Computed values

polar orthorhombic (Pca21) Hf0.5Zr0.5O2 with uncompensated vacancies on 3.12% of the O sites, (001) film at 0% biaxial strain, one quasi-random Hf16Zr16O62 cell, single domain, axis 1 the long one and 3 along the polarization as counted from fluorite; r²SCAN+rVV10 (remark: not checked against measurements); second-order elastic constant C44 93 GPa; second-order elastic constant C55 95 GPa; second-order elastic constant C66 134 GPa
Si(100) 2×1 with both atoms of every dimer bearing one Cl, etch step (*Si)SiCl3 + Cl(g) → *Si• + SiCl4(g) (Cl• breaking the last Si-Si back bond; once the site has reacted with 2 Cl2; Ge in place of one of the site's Si neighbours), 1.18 nm² surface cell; HSE06-D3(BJ)//r²SCAN+rVV10 with a ωB97M-V cluster correction (remark: r2SCAN+rVV10 missed its lab check on barriers; a lower path may exist; includes the strain of a crowded layer; semilocal DFT tends to lower or remove radicals' barriers); activation barrier relative to the adsorbed state 0.70 eV
Si3N4/Al0.25Ga0.75N stack with interfaces on the polar Al0.25Ga0.75N faces, N atom (bonded to 3 Si at 1.61 to 1.73 Å; 3.4 Å from the defect's centre; 5.6 Å into the amorphous Si3N4 from the interface at the N face (000-1) of Al0.25Ga0.75N) at an N vacancy (charge 0; spin moment 1 μB; 3.4 Å into the amorphous Si3N4 from the interface at the metal face (0001) of Al0.25Ga0.75N) in a stack; PBEsol ΔSCF on HSE06 geometries (remark: atoms' shifts narrowly missed their lab check; one small model of the interface; includes this model's interface dipole); N 1s ΔBE (initial-state part, ref. mean BE inside Al0.25Ga0.75N without the defect) -1.10 eV; N 1s CLS, final-state term (zero at the mean line inside defect-free Al0.25Ga0.75N) 0.94 eV
subsurface interstitial H under the Rh(111) surface, 1.8 H atoms/nm², most stable site 2.15 to 4.3 Å deep; r²SCAN+rVV10 on rescaled rev-vdW-DF2 geometries (remark: the same calculation in rev-vdW-DF2 missed its lab check on pure metals; the slab may have a lower magnetic state); H solution energy relative to half a gas-phase H2 molecule (negative if exothermic) 0.30 eV; relative energy (on-surface hydrogen taken as zero) 0.92 eV
O interstitial in amorphous Ga-Zn-O (Ga:Zn = 1:5), peroxide dumbbell when relaxed at charge 0, O–Ga 1.94 Å and O–Zn 2.05/2.23 Å at one end, O–Zn 1.97/2.14 Å at the other, εF at CBM, vs. ½O2; HISS (remark: a learned potential made the glass; not checked against measurements, and a related check on crystals missed; one site in one model); defect formation energy E^f[X^q] for q = 0 0.81 eV; defect formation energy E^f[X^q] for q = -2 -2.06 eV
(CH3)3CNH2* dissociation into CH3C(CH3)CH3* + NH2* on the nitrogen-terminated (10-11) surface of ε-TaN; RPBE//rev-vdW-DF2 (remark: not checked against measurements); reaction energy relative to isolated adsorbed species, without coadsorbate interactions -0.53 eV
m-zirconium oxide, tungsten replacing zirconium, ground-state configuration in each charge state; DFT-r2SCAN (remark: not checked against measurements); relaxation volume (charge state +2, electron reservoir at the VBM) -6.6 Å³; relaxation volume ΔV_rel of the +2 charge state, Fermi energy at the conduction band edge -6.3 Å³; rate of change of the formation energy with equibiaxial tensile strain in (001), charge +2, Fermi level at the top of the valence band 155 meV/%; strain derivative of the defect formation energy under uniaxial tension along [100], charge state +2, Fermi level at the VBM 104 meV/%
polar orthorhombic (Pca21) ZrO2 with Ti on 6.25% of the cation sites, (111) epitaxial film, +2% biaxial strain, alloy modeled by one Zr30Ti2O64 SQS; r²SCAN+rVV10; cell volume normalised by the number of cation sites 34.42 Å³; mean polar displacement of the anions from their fluorite sites 0.237 Å; mean biaxial stress (tension positive) 5.0 GPa